Calculations on B2La3N4 (Immm, #71) (r²SCAN geometry, a < b < c setting) with r2SCAN + Boltzmann transport with a constant mean free path (remark: this method missed its lab check; so anisotropic that a polycrystal's value can lie far from the mean) yield an apparent carrier concentration from the magnitude of the mean Hall coefficient at 295 K of 1.73 ×10²² cm⁻³ and a Hall-effect mobility at 295 K per nm of carrier mean free path of 0.807 cm²/Vs.